1. bimolecular gas-phase insertion step SiF2 + MoO2Br2 → MoO2(SiBrF2)Br: transition-state theory with Eckart tunneling on CCSD(T)//ωB97X-D3(BJ) (remark: the same calculation in ωB97M-V missed its lab check on rates; a lower saddle may exist; part of the path wasn't followed, so the barrier may be higher; may be far slower at low pressure; its basis overbinds saddles with such heavy atoms, so the barrier is probably too low) log₁₀ of the second-order rate constant (cm³ molecule⁻¹ s⁻¹) in the infinite-pressure limit at 100 °C -15.4, log₁₀ of the second-order rate constant (cm³ molecule⁻¹ s⁻¹) in the infinite-pressure limit at 200 °C -15.2, log₁₀ of the second-order rate constant (cm³ molecule⁻¹ s⁻¹) in the infinite-pressure limit at 300 °C -15.1, log₁₀ of the second-order rate constant (cm³ molecule⁻¹ s⁻¹) in the infinite-pressure limit at 400 °C -14.9
2. zircon-type hafnium silicate, missing Si atom, in its lowest form at each charge: r2SCAN (remark: not checked against measurements) relaxation volume of the defect with charge -1, electron chemical potential at the VBM 3.5 Å³, Ω_rel for q = -1 with EF at the conduction-band minimum -0.5 Å³
3. pre-abstraction complex for IrCl3 + SiH3 → IrCl2 + SiH3Cl (gas phase), quartet: ωB97X-D3(BJ) S − ΣS(free reactants) at 298 K, 1 bar -146.0 J/(mol K), r(Ir–Si) for the extra bond linking the two reactants 2.37 Å, Mayer bond order of the extra iridium–silicon bond connecting the two reactant fragments 0.90, Hirshfeld charge of the first reactant fragment -0.12 e, Nα − Nβ on the first reactant fragment 3.01
4. two-atom system of uncharged Co and Nb in free space, lowest electronic state found, relative to the separate atoms: scalar-relativistic MP2 (remark: not checked against measurements; less sure, as one determinant describes the pair poorly; far from CCSD(T), as second order isn't enough) interaction energy at a separation of 1.2 Å 28.19 eV, interaction energy at a separation of 1.3 Å 12.49 eV, interaction energy at a separation of 1.5 Å -2.188 eV, interaction energy at a separation of 1.6 Å -5.246 eV, interaction energy at a separation of 1.8 Å -7.339 eV, interaction energy at a separation of 2 Å -5.433 eV
5. amorphous InGaZnO_x (In/Ga/Zn molar ratio 2/1/1), Ga atom (bonded to 4 O; 3.82 Å from the defect) at interstitial H (charge +1; as a hydroxyl; nearest metals Ga at 2.4 Å, In at 2.7 Å, In at 2.8 Å, Ga at 2.9 Å and Zn at 3.0 Å): r2SCAN (remark: not checked against measurements; a learned potential made the glass; without the cell's charged background, about 0.2 eV higher per unit of positive charge; with the core hole its sign may differ) initial-state Ga 1s core-level binding energy shift relative to the Ga average in the defect-free film 0.04 eV, initial-state Ga 1s core-level binding energy shift relative to the same atom in the defect-free structure 0.04 eV
6. TiOsSi (Ima2), r2SCAN structure, axes c < a < b: PBEsol + Boltzmann transport with a constant relaxation time (remark: the same calculation in r2SCAN missed its lab check on Hall coefficients for a constant mean free path; a component's sign depends on the scattering that is assumed; so anisotropic that a polycrystal's value can lie far from the mean) ordinary Hall coefficient R0 at 295 K in a weak field parallel to a (negative for electron-like carriers) -1.82 ×10⁻¹⁰ m³/C, low-field Hall coefficient R0 for H ∥ b at T = 295 K 4.50 ×10⁻¹⁰ m³/C, ordinary part of the weak-field Hall coefficient at 295 K for H//c (RH < 0 if electron-like) -2.23 ×10⁻¹⁰ m³/C, orientation-averaged normal Hall coefficient at 295 K (low field, negative for n-type conduction) 0.150 ×10⁻¹⁰ m³/C
7. the reaction AlF2* → AlF* + F* on Al-terminated Al3Ti(110): harmonic transition-state theory on RPBE//rev-vdW-DF2 log10(k1/s⁻¹), forward step, T = 200 °C 7.0, log10(k1/s⁻¹), forward step, T = 300 °C 8.0, log10(k1/s⁻¹), forward step, T = 400 °C 8.8, log10 of the reverse rate constant in s⁻¹ at 300 °C, per site at unit coverages 12.0
8. a-HfO2 slab with 6.7 surface OH per nm², reaction [C2H5S]* + HfCp(NMe2)3 → NMe2* + [C2H5S]Hf(C5H5)(NMe2)2 (HfCp(NMe2)3 = (cyclopentadienyl)tris(dimethylamido)hafnium) at a full inhibitor layer of ethanethiol (bound by EtSH + OH* → C2H5S* + H2O; 3.3 per nm²), less one molecule per cell,, 1.19 nm² cell: r2SCAN+rVV10 (remark: not checked against measurements; a lower path may exist; from a constrained structure, not a true saddle; one patch of a glass that a learned potential made; the products lie above the transition state) ETS relative to the separated reactants -0.21 eV
9. a-Al2O3 slab with 7.2 surface OH per nm², reaction AsH3 → AsH2* + H* (with the H going to the surface's O), 1.11 nm² cell: HSE06-D3(BJ)//r2SCAN+rVV10 (remark: r2SCAN+rVV10 missed its lab check on barriers; a lower path may exist; one patch of a glass that a learned potential made; the slab has a lower form) surface reaction barrier starting from the adsorbed state 1.29 eV, ETS relative to the separated reactants 0.81 eV
10. aqueous-phase ligand exchange equilibrium [In(H2O)6]³⁺ + NH2OH ⇄ [In(NH2OH)(H2O)5]³⁺ + H2O, ligand, in any protonation state: hydroxylamine: ωB97M-V/SMD//B3LYP-D4 with 12 explicit outer waters (remark: this method missed its lab check; the method's mean absolute error on like measurements is 1.8 log units) log10 of the complex formation constant at 25 °C 3.7, ΔrG⦵(25 °C) -21.0 kJ mol⁻¹
11. underdense amorphous InGaZnO4 of density 4.75 g/cm³, Zn atom (with a share of the trapped electrons; neighbours O at 1.95, 2.04 and 2.04 Å; nearest metal Ga at 2.55 Å; 1.67 Å from the defect) at an O vacancy (charge 0; the missing O was bonded to 1 Ga and 2 Zn; nearest metals Ga at 1.5 Å, Zn at 1.7 Å, Zn at 2.8 Å, In at 3.1 Å and Ga at 3.6 Å): r2SCAN ΔSCF (remark: not checked against measurements; a learned potential made the glass) Zn 2p core-level binding energy shift relative to the Zn average in the defect-free film 0.07 eV
12. gaseous CCl3I, name: trichloroiodomethane: ωB97X-D3(BJ) ZPVE 0.248 eV, smallest harmonic wavenumber 176 cm^-1, maximum harmonic wavenumber ν̃_max 819 cm^-1
13. 2-atom Sb cluster on bare NiSi(010), in the setting Pnma, whose b is the shortest axis, lowest form found, including any reaction with the surface: r2SCAN+rVV10 (remark: this method missed its lab check; may include a change of the surface itself; it reacts with the surface, and a lower structure may well be missing; the thin slab distorts; the surface is metastable, as it has a lower form) Eb = [n E_adatom/slab − E_cluster/slab − (n − 1) E_slab]/n 0.01 eV, per-atom atomization energy of the supported cluster, to free atoms and the bare surface 3.84 eV
14. Ir_6 cluster on the clean wurtzite ZnO(10-10) surface, unreacted with the surface: HSE06+D3(BJ)//r2SCAN+rVV10 (remark: the same calculation in r2SCAN+rVV10 missed its lab check; a larger cell may hold a lower, longer shape; rests on an intact structure that is metastable against reacting with the surface; the program warned about an electronic state; the flat form isn't level) energy of the heaped or upright form less the flat-lying form 0.03 eV
15. reaction Ru(PhEt)(chd)* + O* → Ru(cyclo[CH2CHCHCHCHCH])(PhEt)* + OH* on Ru(0001), PhEt: ethylbenzene, chd: 1,3-cyclohexadiene: rev-vdW-DF2 (remark: this method missed its lab check) activation energy relative to the separately adsorbed reactants 2.03 eV
16. clean Ru(0001) surface versus an a-Al2O3 surface with 7.2 OH groups per nm², initial uptake of trimethylaluminium after the inhibitor bis(dimethylamino)dimethylsilane (100 Pa; a layer with a one-molecule gap in each cell wherever it stays), precursor at 10 Pa: transition-state theory on r2SCAN+rVV10 (no better than guessing on published processes) (remark: this method missed its lab check on sticking probabilities; first steps on ideal surfaces, not a film's selectivity; one patch of a glass that a learned potential made; the slab has a lower form; this approach missed its lab check on selectivity; uptake on Ru(0001) may be too high) log10 of the ratio of the uptake rate on Ru(0001) to that on Al2O3 at 150 °C 0.0